HSE06 hybrid DFT run on Cu2Al3 in P-3m1, Mg substituting for Al (11-fold site), 1 in 18 finished: density of states within about 0.4 eV of the Fermi level = 0.222 states/eV per atom
mTASK run on Zr3Ti2Pt3 in P63/mcm, neutral V_Pt center, simulation box of 32 atoms finished: density of states within about 0.4 eV of the Fermi level = 0.805 states/eV per atom
TM run on tantalum disulfide in R-3m, O_S center, O doping level: 3.12% (remark: doubtful: a reported test of magnetic order or of stability may not show what is said of it) finished: density of states within about 0.4 eV of the Fermi level = 0.350 states/eV per atom
TPSS run on Ta3CrAl2C2 in P3m1 finished: density of states within about 0.4 eV of the Fermi level = 0.457 states/eV per atom
HSE06 hybrid DFT run on CuNiAl12 in R-3 finished: density of states within about 0.4 eV of the Fermi level = 0.311 states/eV per atom
r²SCAN+SOC run on Ta5Nb2MoC8 in C2/m finished: density of states within about 0.4 eV of the Fermi level = 0.320 states/eV per atom
GGA-PBEsol run on Mg8In in I4/mmm, neutral O interstitial, 27-atom cell finished: density of states within about 0.4 eV of the Fermi level = 0.411 states/eV per atom
HSE12s run on Pd5AgSn3 in P63/mcm finished: density of states within about 0.4 eV of the Fermi level = 0.262 states/eV per atom